ilmenite CdTiO3 (R-3) by r²SCAN+U+rVV10 => mass density 5.89 g/cm³, decomposition energy (negative if stable) -30 meV per atom; vs experiment: density 5.8 g/cm³ (ilmenite)
Sc₂SiO₅ (scandium oxyorthosilicate) (P-1) by HSE06 => net spin moment 0.00 Bohr magnetons per atom
CsCaAs (P4/nmm) by r²SCAN+rVV10 => B0 24 GPa
Ti4Au4C3 (R-3m), (0001) surface, slab: large by r²SCAN => adsorption energy E_ads of F at the r2SCAN level 0.75 eV
BeRb₂SiTe₂Se₂ (C2/c) by r²SCAN+rVV10 => net spin moment 0.00 Bohr magnetons per atom
PdBa₂O₃ (Immm) by G0W0 with spin-orbit coupling => theoretical E_gap 1.70 eV
γ-TiAl (P4/mmm), (101) surface by r²SCAN => γ_surf 1.80 J/m^2
SnB₄O₇ (tin tetraborate) (P-1) by r²SCAN => average surface energy of the equilibrium crystal shape 0.20 J/m^2, largest {hkl} Wulff area fraction 58 %, flatness of the crystal's equilibrium form 3.65, elongation of the equilibrium crystal shape 1.66, Wulff crystal sphericity 0.58, formation energy at a particle size of 5 nm -2.309 eV atom⁻¹
Ta₂Ti₂NaN₅(001) (C2/m) by PBEsol => γ_surf 1.34 J/m^2
Al₇Zn₁₆Ag₇Tl₂Te₃₂ (P-42m) by HSE06 => theoretical E_gap 0.89 eV
Lu₂O₂Te (P2₁/m) by PBEsol => atomic volume 18.7 Å3/atom
Dy5Zr3Ir2Al2 (F-43m) by r²SCAN (remark: 4f moments left out) => max. atomic moment 0.56 μ_B, spontaneous magnetization 0.12 T, spin polarization ratio at the Fermi energy (absolute value) 9 %, energy of the lowest non-ferromagnetic order relative to the ferromagnetic state 8 meV per magnetic atom
Ti3B8O6N8 (P-3), (0001) surface by r²SCAN => IP 6.10 eV
PtNb₂S₆ (P-3m1) by r²SCAN (remark: the magnetic order is undecided) => net spin moment 0.17 Bohr magnetons per atom
CdS₂ in the pyrite structure by HSEsol => enthalpy of formation -0.46 eV atom⁻¹
Sr2SbO2(PO4) (Cmc21) by r²SCAN => net spin moment 0.00 Bohr magnetons per atom